Formula  Symmetry  Functional  Result
La2Ni3Ge5  Ibam  r2SCAN meta-GGA  distance between the nearest nickel and germanium atoms 2.39 angstrom; distance between the nearest lanthanum and germanium atoms 3.02 angstrom
Y3Rh9Sn3As2  P-62m  r2SCAN meta-GGA  distance between the nearest rhodium and arsenic atoms 2.47 angstrom; distance between the nearest rhodium and tin atoms 2.73 angstrom; distance between the nearest yttrium and rhodium atoms 2.88 angstrom
La4Ir  Cmce, No. 64  r2SCAN meta-GGA  distance between the nearest lanthanum and iridium atoms 2.87 angstrom
SrC2  Immm  r2SCAN meta-GGA  C–C nearest-neighbor distance 1.25 angstrom; distance between the nearest strontium and carbon atoms 2.79 angstrom
InTiVI6  C2, No. 5  r2SCAN+U+rVV10  distance between the nearest titanium and iodine atoms 2.82 angstrom; distance between the nearest vanadium and iodine atoms 2.85 angstrom; distance between the nearest indium and iodine atoms 3.35 angstrom
CH4Co2O7P2  C2/c, No. 15  r2SCAN+rVV10  distance between the nearest hydrogen and oxygen atoms 0.98 angstrom; distance between the nearest hydrogen and carbon atoms 1.09 angstrom; distance between the nearest phosphorus and oxygen atoms 1.52 angstrom; distance between the nearest cobalt and oxygen atoms 1.96 angstrom
AgBCl4  P-42c, No. 112  r2SCAN+rVV10  distance between the nearest boron and chlorine atoms 1.86 angstrom; distance between the nearest silver and chlorine atoms 2.54 angstrom
Eu5Sn2As6  Pbam, No. 55  r2SCAN+rVV10  distance between the nearest tin and arsenic atoms 2.63 angstrom; distance between the nearest europium and arsenic atoms 3.02 angstrom
Li4ZnSeO6  C2, No. 5  r2SCAN meta-GGA  distance between the nearest selenium and oxygen atoms 1.80 angstrom; distance between the nearest lithium and oxygen atoms 2.01 angstrom; distance between the nearest zinc and oxygen atoms 2.07 angstrom
Zr3Au2Al  P4/mmm, No. 123  r2SCAN meta-GGA  distance between the nearest zirconium and aluminum atoms 2.97 angstrom; distance between the nearest zirconium and gold atoms 2.98 angstrom
PtAg  P-6m2  r2SCAN meta-GGA  Ag–Ag nearest-neighbor distance 2.78 angstrom; Pt–Pt nearest-neighbor distance 2.78 angstrom
LaPt4Bi12  Im-3  r2SCAN+rVV10  distance between the nearest platinum and bismuth atoms 2.78 angstrom; distance between the nearest lanthanum and bismuth atoms 3.68 angstrom
RbCu3S2  C2/m, No. 12  r2SCAN meta-GGA  distance between the nearest copper and sulfur atoms 2.22 angstrom; distance between the nearest rubidium and sulfur atoms 3.33 angstrom
Ca3ZnSn2  Pnma  r2SCAN meta-GGA  distance between the nearest zinc and tin atoms 2.70 angstrom; distance between the nearest calcium and zinc atoms 3.12 angstrom
Rb2AcPaTe4  P2/m  r2SCAN+rVV10  distance between the nearest protactinium and tellurium atoms 3.20 angstrom; distance between the nearest actinium and tellurium atoms 3.32 angstrom; distance between the nearest rubidium and tellurium atoms 3.59 angstrom
Cs4Rb2SbAs  P-6m2, No. 187  r2SCAN+rVV10  distance between the nearest rubidium and arsenic atoms 3.59 angstrom; distance between the nearest rubidium and antimony atoms 3.59 angstrom; Cs–Cs nearest-neighbor distance 3.74 angstrom; distance between the nearest cesium and arsenic atoms 3.78 angstrom